First-principles data

orthorhombic Cu<sub>2</sub>HgGeS<sub>2</sub>Te<sub>2</sub> (space group Fmm2), (010)-plane biaxial strain: +1.6%; PET-OMat-S (machine-learned potential) (remark: without LO-TO splitting); highest optical phonon frequency at Γ: 281 1/cm
trigonal WCrSi<sub>2</sub>C<sub>4</sub> (space group P3m1); HISS; V/N: 11.2 A^3/atom
tetragonal CaPbMo<sub>2</sub>O<sub>8</sub> (space group I-4); DFT (PBEsol); formation energy: -2.21 eV/atom
tetragonal Al<sub>4</sub>P<sub>2</sub>AsSb (space group I-4); SOGGA (remark: doubtful); average electron effective mass: 0.25 m_e